Computed values

Task: estimate the r2SCAN result for Y6Sr7SF30 (space group R-3, No. 148).
Answer: mean phonon frequency ⟨ω⟩ for Sr atoms 135 cm⁻¹, mean phonon frequency ⟨ω⟩ for Y atoms 197 cm⁻¹, mean phonon frequency ⟨ω⟩ for S atoms 245 cm⁻¹ and mean phonon frequency ⟨ω⟩ for F atoms 276 cm⁻¹

Task: estimate the r2SCAN result for CaGeF (space group R-3m).
Answer: mean phonon frequency ⟨ω⟩ for Ca atoms 182 cm⁻¹, mean phonon frequency ⟨ω⟩ for Ge atoms 171 cm⁻¹ and mean phonon frequency ⟨ω⟩ for F atoms 238 cm⁻¹

Q: What does r²SCAN+rVV10 give for IOF3 (space group P212121, No. 19)?
A: The mean phonon frequency ⟨ω⟩ for I atoms is 207 cm⁻¹, the mean phonon frequency ⟨ω⟩ for O atoms is 434 cm⁻¹ and the mean phonon frequency ⟨ω⟩ for F atoms is 279 cm⁻¹.

Q: What does r2SCAN give for Ag4K2S3 (space group C2/m, No. 12)?
A: The mean phonon frequency ⟨ω⟩ for K atoms is 112 cm⁻¹, the mean phonon frequency ⟨ω⟩ for Ag atoms is 76 cm⁻¹ and the mean phonon frequency ⟨ω⟩ for S atoms is 193 cm⁻¹.